Calculated properties

Compound & System & Functional & Remark & Transition-state energy of a proton's move on adsorption (relative to the separated reactants) [eV] \\
\hline
non-crystalline Ta$_{2}$O$_{5}$ with 4.7 surface OH groups per square nanometer & reaction O-H* + MoO2Cl2 → O-MoO2Cl* + HCl, 1.27 nm² surface unit cell & HSE06-D3(BJ)//r²SCAN+rVV10 & r2SCAN+rVV10 missed its lab check on barriers; a higher saddle may lie on the way; a lower path may exist; a proton moves first, over the path's highest saddle; one patch of a glass that a learned potential made; the slab has a lower form & -1.09 \\